First-principles data

According to one-shot HSE06 on r²SCAN+rVV10 orbitals and geometries, a slab model of the orthorhombic Pca21 Hf0.5Zr0.5O2 (101) surface (free-standing, 8 cation layers) (polar axis [001], Hf planes alternating with Zr planes, O → 2 F substitution at a coverage of 2 per 37 Å² on each surface) (remark: not checked against measurements; the bare film is only metastable; it may have no barrier to the lower form; only metastable) has an ionization energy shift with respect to the bare film (referenced to the bulk band edge, average of both faces) of 2.53 eV.